With rev-vdW-DF2, we obtain for the gas–solid reaction Mo(PF3)6(g) + O2(g) -> Mo(s) + 2 POF3(g) + 4 PF3(g) (remark: this method missed its lab check, putting depositions too far uphill) an electronic reaction energy of -2.48 eV, a reaction free energy with each gas at 1 bar (200 °C) of -5.91 eV, a reaction free energy with each gas at 1 bar (300 °C) of -6.56 eV and a reaction free energy with each gas at 1 bar (400 °C) of -7.19 eV.
Calculations on the reaction Ti(N(CH3)2)3Cp(g) + Si2H6(g) → TiSi2(s) + CpH(g) + 3 CH3NCH2(g) + 4 H2(g) with optB88-vdW//rev-vdW-DF2 (remark: this method missed its lab check, putting depositions too far uphill) yield an electronic reaction energy of 4.25 eV, a reaction free energy with each gas at 1 bar (200 °C) of -0.15 eV, a reaction free energy with each gas at 1 bar (300 °C) of -0.94 eV and a reaction free energy with each gas at 1 bar (400 °C) of -1.74 eV.
Calculations on the heterogeneous reaction WCl5(gas) + 5 SiH(CH3)3(gas) → W(solid) + 5 SiCl(CH3)3(gas) + 5/2 H2(gas) with RPBE//rev-vdW-DF2 (remark: this method missed its lab check, putting depositions too far uphill) yield an electronic reaction energy of -3.94 eV, a reaction free energy with each gas at 1 bar (200 °C) of -4.59 eV, a reaction free energy with each gas at 1 bar (300 °C) of -4.71 eV and a reaction free energy with each gas at 1 bar (400 °C) of -4.84 eV.
With r²SCAN+rVV10//rev-vdW-DF2, we obtain for the reaction Ni(iPr-dad)2(g) + 1/2 Si2Cl6(g) + 3/2 H2(g) → NiSi(s) + 2 CH3C(CH2)NH2(g) + 2 CH2CNH(g) + 3 C2H4(g) + 3 HCl(g) (iPr-dad: 1,4-diisopropyl-1,4-diazabutadiene) (remark: this method missed its lab check, putting depositions too far uphill) an electronic reaction energy of 8.12 eV, a reaction free energy with each gas at 1 bar (200 °C) of 1.64 eV, a reaction free energy with each gas at 1 bar (300 °C) of 0.40 eV and a reaction free energy with each gas at 1 bar (400 °C) of -0.81 eV.
Calculations on the reaction Rh(C2H4)2(acac)(g) + 47/4 O2(g) → Rh(s) + 9 CO2(g) + 15/2 H2O(g) (acac: acetylacetonate) with optB88-vdW//rev-vdW-DF2 (remark: this method missed its lab check, putting depositions too far uphill) yield an electronic reaction energy of -49.04 eV, a reaction free energy with each gas at 1 bar (200 °C) of -51.03 eV, a reaction free energy with each gas at 1 bar (300 °C) of -51.49 eV and a reaction free energy with each gas at 1 bar (400 °C) of -51.95 eV.
Calculations on the reaction MoCl4(g) + 10/3 SiH3N(CH3)2(g) → MoSi2(s) + 4/3 SiCl3N(CH3)2(g) + 2 CH3NCH2(g) + 6 H2(g) with r²SCAN+rVV10//rev-vdW-DF2 (remark: this method missed its lab check, putting depositions too far uphill) yield an electronic reaction energy of -1.55 eV, a reaction free energy with each gas at 1 bar (200 °C) of -4.50 eV, a reaction free energy with each gas at 1 bar (300 °C) of -5.01 eV and a reaction free energy with each gas at 1 bar (400 °C) of -5.54 eV.
Calculations on the reaction Cu(hfac)(vtms)(g) + 2 Al(C2H5)3(g) → CuAl(s) + Al(C2H5)2(hfac)(g) + vtms(g) + 2 C2H4(g) + 2 C2H6(g) (hfac: hexafluoroacetylacetonate, vtms: vinyltrimethylsilane, SiC5H12) with rev-vdW-DF2 (remark: this method missed its lab check, putting depositions too far uphill) yield an electronic reaction energy of -2.18 eV, a reaction free energy with each gas at 1 bar (200 °C) of -4.04 eV, a reaction free energy with each gas at 1 bar (300 °C) of -4.41 eV and a reaction free energy with each gas at 1 bar (400 °C) of -4.76 eV.
With RPBE//rev-vdW-DF2, we obtain for the reaction Ni(iPr-dad)2(g) → Ni(s) + 2 CH3CHCH2(g) + 2 CH3CN(g) + 2 C2H4(g) + 2 HCN(g) + 2 H2(g) (iPr-dad: 1,4-diisopropyl-1,4-diazabutadiene) (remark: this method missed its lab check, putting depositions too far uphill) an electronic reaction energy of 4.81 eV, a reaction free energy with each gas at 1 bar (200 °C) of -3.39 eV, a reaction free energy with each gas at 1 bar (300 °C) of -4.87 eV and a reaction free energy with each gas at 1 bar (400 °C) of -6.35 eV.
With r²SCAN+rVV10//rev-vdW-DF2, we obtain for the reaction Zr(N(CH3)2)4(g) + 2/3 Si3H8(g) → ZrSi2(s) + 4 CH3NCH2(g) + 14/3 H2(g) (remark: this method missed its lab check, putting depositions too far uphill) an electronic reaction energy of 4.65 eV, a reaction free energy with each gas at 1 bar (200 °C) of -0.27 eV, a reaction free energy with each gas at 1 bar (300 °C) of -1.14 eV and a reaction free energy with each gas at 1 bar (400 °C) of -2.01 eV.
Calculations on the reaction Pt(CH3)2(cod)(g) + CH3CH(CH3)OH(g) → Pt(s) + CH3C(CH3)O(g) + 5 C2H2(g) + 5 H2(g) (cod: 1,5-cyclooctadiene) with RPBE//rev-vdW-DF2 (remark: this method missed its lab check, putting depositions too far uphill) yield an electronic reaction energy of 12.02 eV, a reaction free energy with each gas at 1 bar (200 °C) of 4.06 eV, a reaction free energy with each gas at 1 bar (300 °C) of 2.71 eV and a reaction free energy with each gas at 1 bar (400 °C) of 1.35 eV.
With optB88-vdW//rev-vdW-DF2, we obtain for the net reaction Co(CO)3(NO) (gas) + 2 SiH2I2 (gas) ⟶ CoSi2 (solid) + 3 CO (gas) + NO (gas) + 4 HI (gas) (remark: this method missed its lab check, putting depositions too far uphill) an electronic reaction energy of 5.02 eV, a reaction free energy with each gas at 1 bar (200 °C) of 1.61 eV, a reaction free energy with each gas at 1 bar (300 °C) of 0.98 eV and a reaction free energy with each gas at 1 bar (400 °C) of 0.35 eV.
Calculations on the reaction ZrBr4(g) + 13/3 [Al(CH3)2Cl]2(g) → ZrAl3(s) + 13/3 Al(CH3)Cl2(g) + 4/3 AlBr3(g) + 13 CH3(g) with r²SCAN+rVV10//rev-vdW-DF2 (remark: this method missed its lab check, putting depositions too far uphill) yield an electronic reaction energy of 27.68 eV, a reaction free energy with each gas at 1 bar (200 °C) of 16.90 eV, a reaction free energy with each gas at 1 bar (300 °C) of 14.97 eV and a reaction free energy with each gas at 1 bar (400 °C) of 13.05 eV.
Calculations on the reaction Sc(MeCp)3(g) + 1/2 Si2H6(g) → ScSi(s) + 3 cyclo[C(CH2)CHCHCHCH](g) + 3 H2(g) with RPBE//rev-vdW-DF2 (remark: this method missed its lab check, putting depositions too far uphill) yield an electronic reaction energy of 4.40 eV, a reaction free energy with each gas at 1 bar (200 °C) of 0.97 eV, a reaction free energy with each gas at 1 bar (300 °C) of 0.37 eV and a reaction free energy with each gas at 1 bar (400 °C) of -0.24 eV.
With optB88-vdW//rev-vdW-DF2, we obtain for the reaction TiBr4(g) + 3 SiH3CH3(g) → TiSi(s) + 2 SiBr2(g) + 3 H2(g) + 3 CH4(g) (remark: this method missed its lab check, putting depositions too far uphill) an electronic reaction energy of 2.30 eV, a reaction free energy with each gas at 1 bar (200 °C) of 0.04 eV, a reaction free energy with each gas at 1 bar (300 °C) of -0.42 eV and a reaction free energy with each gas at 1 bar (400 °C) of -0.87 eV.
With optB88-vdW//rev-vdW-DF2, we obtain for the reaction 2 CoCp(CO)2(g) + 1/2 Si2Cl6(g) + 5/2 H2(g) → Co2Si(s) + 2 CpH(g) + 4 CO(g) + 3 HCl(g) (remark: this method missed its lab check, putting depositions too far uphill) an electronic reaction energy of 4.50 eV, a reaction free energy with each gas at 1 bar (200 °C) of 1.48 eV, a reaction free energy with each gas at 1 bar (300 °C) of 0.88 eV and a reaction free energy with each gas at 1 bar (400 °C) of 0.29 eV.
Calculations on the reaction Ni(EtCp)2(g) + 2 SiH3CH3(g) → NiSi2(s) + 2 cyclo[C(CHCH3)CHCHCHCH](g) + 3 H2(g) + 2 CH4(g) with rev-vdW-DF2 (remark: this method missed its lab check, putting depositions too far uphill) yield an electronic reaction energy of -0.49 eV, a reaction free energy with each gas at 1 bar (200 °C) of -3.03 eV, a reaction free energy with each gas at 1 bar (300 °C) of -3.50 eV and a reaction free energy with each gas at 1 bar (400 °C) of -3.98 eV.
With r²SCAN+rVV10//rev-vdW-DF2, we obtain for the reaction Ru(acac)2(CO)2(g) → Ru(s) + 3 C2H4(g) + 6 CO(g) + H2(g) (acac: acetylacetonate) (remark: this method missed its lab check, putting depositions too far uphill) an electronic reaction energy of 10.07 eV, a reaction free energy with each gas at 1 bar (200 °C) of 2.60 eV, a reaction free energy with each gas at 1 bar (300 °C) of 1.22 eV and a reaction free energy with each gas at 1 bar (400 °C) of -0.14 eV.
Calculations on the reaction Ti(CH3)2Cp2(g) + 2 (CH3)3CNH2(g) → Ti(s) + 2 CpH(g) + 2 CH3C(CH3)NH(g) + 4 CH3(g) with rev-vdW-DF2 (remark: this method missed its lab check, putting depositions too far uphill) yield an electronic reaction energy of 11.44 eV, a reaction free energy with each gas at 1 bar (200 °C) of 6.61 eV, a reaction free energy with each gas at 1 bar (300 °C) of 5.75 eV and a reaction free energy with each gas at 1 bar (400 °C) of 4.90 eV.
With rev-vdW-DF2, we obtain for the formation of solid Ti5Si3 via 5 Ti(C6H6)2(g) + 3 SiH4(g) → Ti5Si3(s) + 10 C6H6(g) + 6 H2(g) (remark: this method missed its lab check, putting depositions too far uphill) an electronic reaction energy of -6.23 eV, a reaction free energy with each gas at 1 bar (200 °C) of -11.00 eV, a reaction free energy with each gas at 1 bar (300 °C) of -11.97 eV and a reaction free energy with each gas at 1 bar (400 °C) of -12.95 eV.